Mg on Mo's site in amorphous Mo2C, mean over sites
functional: RPBE on r²SCAN geometries
remark: not checked against measurements; a learned potential made the glass; only 2 sites gave a value; sites were chosen for an easy hop of the host's atom
impurity–vacancy binding energy with a neighboring V_Mo (positive values mean attraction): 0.51 eV
migration barrier into a neighboring Mo vacancy: 0.21 eV
ΔE_a vs Mo self-diffusion, vacancy hop (barrier difference − binding): -1.38 eV